LDA gives an ordered Mg<sub>0.8</sub>Zn<sub>0.2</sub>Se(11-20) slab (space group R3m, No. 160) (slab thickness = 8.3 Å) (remark: doubtful: it includes the strain energy of another functional's geometry) a specific surface energy of 0.59 J/m2.

MACE-MPA-0 (machine-learned potential) gives an In<sub>6</sub>Sn<sub>7</sub>(10-11) slab (space group R-3m, No. 166) (slab thickness = 10.9 Å) (remark: doubtful: the cells may differ in a second way, such as a distortion that only some of them made, so their differences needn't come from the stated change) a specific surface energy of 0.23 J/m2.

HSE gives a Nb<sub>2</sub>Pt(101) slab (space group I4/mcm, No. 140) (slab thickness = 6.0 Å) (remark: doubtful: it includes the strain energy of another functional's geometry) a specific surface energy of 2.56 J/m2.

GGA-PBEsol gives an ordered BaSe<sub>0.5</sub>Te<sub>0.5</sub>(010) slab (space group Pmmn, No. 59) (slab thickness = 16.9 Å) a specific surface energy of 0.29 J/m2.

PET-OMAD-S (machine-learned potential) gives a Ru<sub>4</sub>CuAl<sub>5</sub>(110) slab (space group P4/mmm, No. 123) (slab thickness = 8.5 Å) a specific surface energy of 2.16 J/m2.

LDA predicts that a CaLa<sub>2</sub>Ni<sub>2</sub>(100) slab (space group Cmmm, No. 65) (slab thickness = 6.2 Å) (remark: doubtful: it includes the strain energy of another functional's geometry) has a specific surface energy of 0.97 J/m2.

SCAN+rVV10 predicts that a Sr<sub>5</sub>MgIn<sub>4</sub>(110) slab (space group P4/mmm, No. 123) (slab thickness = 8.6 Å) (remark: doubtful: it includes the strain energy of another functional's geometry) has a specific surface energy of 0.70 J/m2.

PET-OMat-S (machine-learned potential) gives an AuSnBi<sub>2</sub>(100) slab (space group Pmmn, No. 59) (slab thickness = 5.9 Å) a specific surface energy of 0.35 J/m2.